Computed values

Formula; Space group; System; Functional; Electron affinity [eV]; observed
CdC12N2H10Br2; P-1, triclinic; (1 -1 1) slab, outermost layer 2 H, subsurface CdC12N2H6Br2, from the bulk band edges; r2SCAN+rVV10; 4.0; -
cesium magnesium hydride (CsMgH3); R-3m, rhombohedral; (10-14) slab, outermost layer a half layer of Mg2H2, subsurface 2 H, from the bulk band edges; HSE06; 1.7; -
inverse trirutile Cr2TeO6; -; (0 0 1) slab, outermost layer CrO2, subsurface TeO2, from the bulk band edges; r2SCAN+U; 3.2; -
barite-type PbSO4; -; (0 0 1) slab, outermost layer O, subsurface O and Pb, from the bulk band edges; r2SCAN; 3.1; -
Cu2GaBS4; I-4; (101) surface, ending in S over B, S and Ga, from the bulk band edges; r2SCAN; 3.5; -
AgCuIn2Te2Se2; C2, monoclinic; (2 0 -1) slab, outermost layer CuInTe2, subsurface Se, from the bulk band edges; r2SCAN+rVV10; 4.9; -
yttrium silver telluride (YAgTe2); P-42_1m, tetragonal; (1 0 0) slab, outermost layer Te, subsurface YAg, from the bulk band edges; r2SCAN+rVV10; 4.6; -
strontium tin oxide (Sr9Sn3O2); P-3m1, trigonal; (01-12) slab, outermost layer a half layer of Sr, subsurface Sr3Sn3O2, from the bulk band edges; HSE06; 1.7; -
BaCu2SnSeS3; P1; (110) surface, ending in SeS over Cu, from the bulk band edges; HSE06; 3.9; -
chalcopyrite ZnSnP2; I-42d, tetragonal; (1 0 1) slab, outermost layer a half layer of P, subsurface Zn, from the bulk band edges; r2SCAN; 3.7; ZnSnP2 (chalcopyrite, I-42d): electron affinity = 4.25 eV
C2H16N4O18P2U2; P-1, triclinic; (0 1 -1) slab, outermost layer O, subsurface OHN, from the bulk band edges; r2SCAN+rVV10; 5.0; -
Li4GeO4; Cmcm, orthorhombic; (2 2 1) slab, outermost layer a half layer of Li, subsurface Li, 2 O (out of LiO2), Li (out of LiO2), O, Li, GeO, a half layer of Li and GeO, from the bulk band edges; HSE06; -0.4; -